Simulation summary

A neutral yttrium monovacancy in Y2TeO6 (R-3) (cell size N_atoms = 36) was studied in PBEsol, where its net spin moment of the cell equals 3 μB and its largest spin moment on one atom equals 0.474 μB.
A (100) slab of silicon(IV) oxide (I41/amd) (slab thickness = 7.1 Å) was studied in PBE, where its computed band gap equals 4.25 eV. In experiments on bulk SiO2 (α-quartz, P3121), the band gap is 8.9 eV.